| Formula | System | Method | Remark | Log10 of the zero-point-corrected forward rate per second (at 125 °C) | Log10 of the zero-point-corrected forward rate per second (at 400 °C) | Log10 of the zero-point-corrected reverse rate per second (at 125 °C) | Log10 of the zero-point-corrected reverse rate per second (at 400 °C) |
|---|---|---|---|---|---|---|---|
| near-interface N-Si2 dangling bond in the Si4O5N2/Si(001) system | 3.7 Å into the amorphous Si4O5N2 from interface 2, total charge 0, reaction: N-H + H′2 → N-H′ + HH′ | RPBE + transition-state theory with a kT/h prefactor | one path at one site in one model; not checked against measurements | -28.2 | -11.2 | -24.3 | -8.9 |